Q: What does r2SCAN meta-GGA give for MgZnO2 (Pmc2₁) with 6.25% Zr substitution for Mg (1.3×10²¹ cm⁻³) (ordered alloy, periodic array of neutral dopants, at the undoped r2SCAN lattice, no spin-orbit coupling) (remark: not checked against measurements)?
A: The average position of the lowest Zr d state in the conduction band above E_VBM is 4.91 eV, the E_min(Zr d, CB) − E_VBM is 4.81 eV, the top of the lowest zirconium d level in the conduction band relative to the valence band maximum is 5.03 eV, the lowest CB Zr d level occupation is 0.0 % and the Zr character of the lowest Zr d-derived conduction-band level is 74 %.